Simulation summary

t-HfO₂, (001) biaxial strain, ε = +0.5% by PBEsol => strain along the (001) plane normal -0.204 %
HfZrNb2O8 in P-4m2, -3% biaxial strain in the (001) plane by PBE => strain along the (001) plane normal 1.924 %
BaSrTi₂O₆ in P4mm, (001) biaxial strain, ε = +1.6% by PBE => strain along the (001) plane normal -1.970 %
LaNi₂As₂ in P4/nmm, (001) biaxial strain, ε = -1.2% by PBE => strain along the (001) plane normal 1.288 %
Tl₃GeF₇ in P4/mbm, (001) biaxial strain, ε = -0.8% by r2SCAN => strain along the (001) plane normal 0.852 %
B₂AsSb in P4̄m2, (001) biaxial strain, ε = +2% by PBE => strain along the (001) plane normal -1.065 %
ZrO₂ in P4₂/nmc, (001) biaxial strain, ε = +3% by PBE => strain along the (001) plane normal -1.027 %
chalcopyrite CuBS₂, (001) biaxial strain, ε = +0.5% by PBEsol (remark: doubtful) => strain along the (001) plane normal -0.443 %
CoNi4Si10 in I4/m, +2% biaxial strain in the (001) plane by r2SCAN => strain along the (001) plane normal -2.283 %
Ge5SiN8 in I-4, +1.2% biaxial strain in the (001) plane by PBEsol => strain along the (001) plane normal -1.339 %
Mg₂PbSn₂S₅ in I4/mmm, (001) biaxial strain, ε = +1% by PBE => strain along the (001) plane normal -0.373 %
beta-Sn-type InSb, (001) biaxial strain, ε = -0.5% by r2SCAN => strain along the (001) plane normal 0.386 %
SbTe₄ in P4/mcc, (001) biaxial strain, ε = -2.25% by PBE => strain along the (001) plane normal 1.586 %
D022 VAl₃, (001) biaxial strain, ε = +2.4% by r2SCAN => strain along the (001) plane normal -0.910 %
ordered GaP₀.₇₅As₀.₂₅ in P4̄m2, (001) biaxial strain, ε = -1.6% by LDA => strain along the (001) plane normal 1.415 %
tetragonal BiFeO₃, (001) biaxial strain, ε = +4.5% by rev-vdW-DF2 => strain along the (001) plane normal -7.262 %
NaZnAs in P4/nmm, (001) biaxial strain, ε = +1.5% by PBEsol => strain along the (001) plane normal -0.892 %
ZrCd₂ in I4/mmm, (001) biaxial strain, ε = +1.5% by PBEsol => strain along the (001) plane normal -1.801 %
ordered Hg₀.₂₅Zn₀.₇₅S in P4̄m2, (001) biaxial strain, ε = +1.2% by PBEsol => strain along the (001) plane normal -1.538 %
IrAl₂ in P4/mmm, (001) biaxial strain, ε = +3% by PBE => strain along the (001) plane normal -1.067 %
CsAgF3 perovskite in I4/mcm, +1.5% biaxial strain in the (001) plane by PBE => strain along the (001) plane normal -0.818 %
TaTiRu₃Co₃ in P4mm, (001) biaxial strain, ε = -1% by r2SCAN => strain along the (001) plane normal 1.213 %
Ta3NbO10 in Amm2, -2.4% biaxial strain in the (001) plane by PBEsol => strain along the (001) plane normal 1.699 %
Cs₂SnBrClI₄ in I4mm, (001) biaxial strain, ε = +1.5% by r2SCAN => strain along the (001) plane normal -1.511 %